First-principles data

bare TiN(100), reaction MoOF4 → MoOF3* + F* at a full inhibitor layer of aniline (bound by aniline → C6H6N* + ½ H2; 4.5 per nm²), 1.78 nm² cell, gas at 10 Pa / transition-state theory on rev-vdW-DF2//r2SCAN+rVV10 (remark: not checked against measurements; from a constrained structure, not a true saddle; other bonds change too; the inhibitors move aside, over an unknown barrier; the top may be a constrained point on the way into the layer; with estimated vibrations) / log10 of the back-reaction rate constant in s⁻¹ at 400 °C: -11.6
Cu(111) (clean surface), reaction HfCl4 → HfCl3* + Cl* at a full inhibitor layer of hexanethiol (bound by HexSH → C6H13S* + ½ H2; 6.1 per nm²), surface cell area 1.48 nm², p = 10 Pa / transition-state theory on rev-vdW-DF2//r2SCAN+rVV10 (remark: not checked against measurements; a product has no bond to the surface, and might desorb; an inhibitor lifts off the surface, over an unknown barrier; from a constrained structure, not a true saddle; includes a rearrangement of the surface; the inhibitors move aside, over an unknown barrier; the top may be a constrained point on the way into the layer; with estimated vibrations) / log10 of the back-reaction rate constant in s⁻¹ at 250 °C: 0.9
Pt(111) (clean surface), reaction RuCp2 → Ru(C5H5)* + C5H5* (RuCp2 = bis(cyclopentadienyl)ruthenium), surface cell area 1.07 nm², p = 10 Pa / transition-state theory on rev-vdW-DF2//r2SCAN+rVV10 (remark: this method missed its lab check on sticking probabilities; a higher saddle may lie on the way; its electronic state is in doubt) / log10 of the back-reaction rate constant in s⁻¹ at 250 °C: 7.2 / log10 of the reactive sticking probability at 250 °C: 0.0
amorphous Si3N4 with 4.3 NH2 and 4.3 NH per nm², carrying the product of N-H* + Mo(NtBu)2(NMe2)2 → N-Mo(NtBu)2(NMe2)* + HNMe2, reaction Mo(NtBu)2(NMe2)* + H2 → MoH(NtBu)2* + HNMe2, surface cell area 2.33 nm², p = 10 Pa / transition-state theory on r2SCAN+rVV10 (remark: not checked against measurements; its edge-sharing tetrahedra may be unusually reactive; one patch of a glass that a learned potential made; the reference surface relaxed to a lower form; the slab has a lower form) / log10 of the back-reaction rate constant in s⁻¹ at 250 °C: 4.8 / log10 of the reactive sticking probability at 250 °C: -15.4
W(110) (clean surface), reaction HfCp2Me2 → Hf(C5H5)2Me* + Me* (HfCp2Me2 = bis(cyclopentadienyl)dimethylhafnium) at a full inhibitor layer of trimethoxy(propyl)silane (bound by Si(nPr)(OMe)3 → SiC5H13O2* + CH2O* + ½ H2; 2.0 per nm²), surface cell area 1.48 nm², p = 10 Pa / transition-state theory on rev-vdW-DF2//r2SCAN+rVV10 (remark: not checked against measurements; a product has no bond to the surface, and might desorb; an unconfirmed saddle; the inhibitors move aside, over an unknown barrier; with estimated vibrations) / log10 of the back-reaction rate constant in s⁻¹ at 250 °C: 2.1
non-crystalline Al2O3 with 7.2 surface OH groups per square nanometer, reaction OH* + AcOH → OAc* + H2O (AcOH = acetic acid), surface cell area 1.11 nm², p = 10 Pa / transition-state theory on rev-vdW-DF2//r2SCAN+rVV10 (remark: this method missed its lab check on sticking probabilities; one patch of a glass that a learned potential made; the slab has a lower form; with estimated vibrations) / log10 of the back-reaction rate constant in s⁻¹ at 250 °C: 11.9 / log10 of the reactive sticking probability at 250 °C: 0.0
bare Mo(110), reaction MoO2(acac)2 → C10H13MoO6* + H* (by C-H scission; MoO2(acac)2 = bis(acetylacetonato)dioxomolybdenum) at a full inhibitor layer of bis(dimethylamino)dimethylsilane (bound by SiMe2(NMe2)2 → SiC6H17N2* + ½ H2; 2.0 per nm²), 1.54 nm² cell, gas at 10 Pa / transition-state theory on r2SCAN+rVV10 (remark: not checked against measurements; a product has no bond to the surface, and might desorb; the inhibitors move aside, over an unknown barrier; with estimated vibrations) / log10 of the back-reaction rate constant in s⁻¹ at 250 °C: 4.2
amorphous HfO2 with 6.7 OH per nm², reaction Hf(NMe2)4 → HfC8H24N4(H)* (in which the surface's O-H bond parts, with what it took from the surface in brackets; Hf(NMe2)4 = tetrakis(dimethylamido)hafnium) at a full inhibitor layer of benzenethiol (bound by PhSH + OH* → C6H5S* + H2O; 4.2 per nm²), 1.19 nm² cell, gas at 10 Pa / transition-state theory on r2SCAN+rVV10 (remark: not checked against measurements; a product has no bond to the surface, and might desorb; an unconfirmed saddle; one patch of a glass that a learned potential made; other bonds change too; with estimated vibrations) / log10 of the back-reaction rate constant in s⁻¹ at 250 °C: -0.6
Ru(0001) (clean surface), reaction C6H15O3Si* + H2 → Si(nPr)(OMe)3 + H* at a full inhibitor layer of trimethoxy(propyl)silane (bound by Si(nPr)(OMe)3 → SiC6H15O3* + ½ H2; 1.9 per nm²), surface cell area 1.57 nm², p = 10 Pa / transition-state theory on rev-vdW-DF2//r2SCAN+rVV10 (remark: r2SCAN+rVV10 missed its lab check on layers' densities and losses; a barrierless path may exist; a higher saddle may lie on the way; the reference surface relaxed to a lower form) / log10 of the back-reaction rate constant in s⁻¹ at 250 °C: 9.6 / log10 of the reactive sticking probability at 250 °C: -0.4
non-crystalline SiO2 with 4.1 surface OH groups per square nanometer, reaction [C4H9O3P]H* + Mo(NtBu)2(NMe2)2 → [C4H9O3P]Mo(NtBu)2(NMe2)* + HNMe2 (Mo(NtBu)2(NMe2)2 = bis(tert-butylimido)bis(dimethylamido)molybdenum) at a full inhibitor layer of butylphosphonic acid (bound by BuPO3H2 + OH* → PC4H10O3* + H2O; 3.4 per nm²), less one molecule per cell,, surface cell area 1.45 nm², p = 10 Pa / transition-state theory on rev-vdW-DF2//r2SCAN+rVV10 (remark: not checked against measurements; a chelated product may be lower; a lower path may exist; from a constrained structure, not a true saddle; one patch of a glass that a learned potential made; the slab has a lower form; the top may be a constrained point on the way into the layer; with estimated vibrations) / log10 of the back-reaction rate constant in s⁻¹ at 250 °C: 1.3
non-crystalline Ta2O5 with 4.7 surface OH groups per square nanometer, reaction O-H* + Ru(chd)(CO)3 → O-Ru(CO)3(chd·H)* (Ru(chd)(CO)3 = tricarbonyl(1,3-cyclohexadiene)ruthenium), surface cell area 1.27 nm², p = 10 Pa / transition-state theory on optB88-vdW//r2SCAN+rVV10 (remark: r2SCAN+rVV10 missed its lab check on sticking probabilities; one patch of a glass that a learned potential made; other bonds change too; the slab has a lower form; with estimated vibrations) / log10 of the back-reaction rate constant in s⁻¹ at 250 °C: 2.9
Cu native-oxide surrogate, Cu2O(100) with 5.6 bridging OH per square nanometer, reaction [C5H7O2]* + HfCl4 → Cl* + [C5H7O2]HfCl3* at a full inhibitor layer of acetylacetone (enol) (bound by Hacac + OH* → C5H7O2* + H2O; 2.8 per nm²), surface cell area 1.43 nm², p = 10 Pa / transition-state theory on optB88-vdW//r2SCAN+rVV10 (remark: not checked against measurements; a product has no bond to the surface, and might desorb; from a constrained structure, not a true saddle; other bonds change too; with estimated vibrations) / log10 of the back-reaction rate constant in s⁻¹ at 250 °C: 1.7